Computed values

Calculations on Zn substituting for Ge in Cu2GeTe3 (Cm, #8) (1 in every 5 substituted) with DFT-HSE06 (remark: doubtful: it includes the strain energy of another functional's geometry) yield a substitution energy of -0.4 eV. Calculations on Co substituting for Mn in LaMnAl3 (R-3m, #166) (1 in every 7 substituted) with DFT-PBEsol yield a substitution energy of -0.7 eV. With DFT-PBEsol, we obtain for Na substituting for Cu in Cu2CdSnTe4 (I-42m, #121) (1 in every 8 substituted) a substitution energy of -0.7 eV. With DFT-HSE06, we obtain for Ca substituting for Na in double perovskite Cs2NaYbCl6 (1 in every 4 substituted) a substitution energy of -5.3 eV. Calculations on Pb substituting for Ge (site 2 of 2) in Sr2AuGe3 (Fmmm, #69) (1 in every 12 substituted) with DFT-HSE06 yield a substitution energy of 0.8 eV. Calculations on B substituting for C (site 1 of 2) in Ti8C4N3O (R-3m, #166) (1 in every 8 substituted) with PET-OMAD-S (machine-learned potential) yield a substitution energy of 1.3 eV. With DFT-PBEsol, we obtain for Co substituting for Si in VSi2 (P3_212, #153) (1 in every 18 substituted) a substitution energy of 1.3 eV. With SCAN, we obtain for S substituting for Se in ZrGaSe (P4/nmm, #129) (1 in every 8 substituted) (remark: doubtful: it includes the strain energy of another functional's geometry) a substitution energy of -0.5 eV.